Computed values

- CsScTe$_{2}$ (C2/c, no. 15): r2SCAN meta-GGA mean distance from Sc to its 4 nearest neighbours 2.785 Å
- Ag$_{2}$ScGaSSe$_{3}$ (P1, no. 1): HSE06 hybrid DFT mean distance from Sc to its 4 nearest neighbours 2.546 Å